DFT results

RPBE//rev-vdW-DF2 gives Si2Cl6 adsorbed on Ni/Si-terminated NiSi(111) precovered with 1.9 (Cp) per nm² (1.54 nm² cell) (remark: the same calculation in rev-vdW-DF2 missed its lab check on clean surfaces) a ΔE_ads (negative for stable adsorption) of 0.47 eV.
r2SCAN meta-GGA predicts that Zn substituting for Al at the Σ5 (310)[001] symmetric tilt grain boundary in L12 Al3Sc (most stable site, one solute atom per 1.06 nm²) has a shortest Zn-Al distance from the solute of 2.61 Å, a shortest Zn-Sc distance from the solute of 3.00 Å, a QTAIM charge of the Zn solute of -1.00 e and a V_Vor(Zn solute) of 16.6 Å³.
HSE06 hybrid DFT predicts that Zr-on-Al substitutional defect near the amorphous ZrO2/amorphous Al2O3 heterointerface (5.0 Å into the amorphous Al2O3 from interface 1, at a site bonded to 5 O) (remark: one site in one model) has a total spin moment in charge state +1 of 0.00 Bohr magnetons, a shortest bond length of the Zr atom, to O, charge state +1 of 1.911 Å and an intrinsic atomic orbital charge, Zr atom, q = +1 of 1.73 e.
PBEsol on HSE06 geometries predicts that a Hg substitutional in Ge (at the measured lattice, charge -1, spin 1/2, about Cs symmetry, nucleus: Ge with 3 Ge at 2.42 to 2.43 Å and 1 Hg at 2.50 Å, 4.13 Å from the atom with the most spin) (remark: probably depends on the cell's size; sensitive to the k-mesh; rough, as it's sensitive to the k-mesh; the isotropic part lacks core polarization) has an isotropic ⁷³Ge hyperfine constant of 2.42 MHz and a ⁷³Ge axial hyperfine parameter b (defined by A∥ = a + 2b) of -0.32 MHz.